Calculations on Mg8UO4(SO4)7 [Cmm2] with r2SCAN0 yield a calculated E_gap of 5.51 eV.
With r2SCAN+rVV10, we obtain for AlMo3Si2ON8H3 [Cm] a calculated E_gap of 1.37 eV.
Calculations on KTlGa2S4 [C2/c] with HSE06 yield a calculated E_gap of 3.42 eV.
With r2SCAN+rVV10, we obtain for Ag1 Hf3 Te1 [P4/nmm, #129] a calculated E_gap of 0.00 eV.
With G0W0 with spin-orbit coupling, we obtain for Cd1 Na2 Te2 [Ibam, #72] a calculated E_gap of 2.60 eV.
With HSEsol, we obtain for Cd7 Ga1 P1 Te31 Zn24 [R3m, #160] a calculated E_gap of 1.89 eV.
With HSEsol, we obtain for ScRhO3 [Ibca] a calculated E_gap of 2.28 eV.
Calculations on Mg9Zn2As4Te5 [R-3m] with DD-r2SCANH with spin-orbit coupling yield a calculated E_gap of 1.56 eV.
Calculations on Bi24 O37 [P1, #1] with r²SCAN yield a calculated E_gap of 1.58 eV.
With HSE06+D3, we obtain for F8 H16 In5 O16 Tl3 [P-1, #2] a calculated E_gap of 3.28 eV.
Calculations on CuZnTaTe4 [I222] with HSE06 yield a calculated E_gap of 1.75 eV.
With r²SCAN, we obtain for Ge5 N10 O6 Re4 Zn3 [Cm, #8] a calculated E_gap of 2.04 eV.